First-principles data

At the r²SCAN+U level, trigonal CrRhAsO6 in #163 shows a plasma frequency of 1.51 eV, an rms band velocity at the Fermi level of 1.50 ×10⁵ m/s, a λ × ρ0 of 33.2 ×10⁻¹⁶ Ω m², a minimum plasma frequency of 1.28 eV, a largest principal plasma frequency of 1.62 eV and a ρλ along the most favorable axis of 29.4 ×10⁻¹⁶ Ω m².
According to r2SCAN, Ca2PdZn6 in P-3m1 has a plasma frequency of 5.02 eV, an rms band velocity at the Fermi level of 6.70 ×10⁵ m/s, a λ × ρ0 of 14.1 ×10⁻¹⁶ Ω m², a minimum plasma frequency of 4.57 eV, a largest principal plasma frequency of 5.23 eV and a ρλ along the most favorable axis of 13.2 ×10⁻¹⁶ Ω m².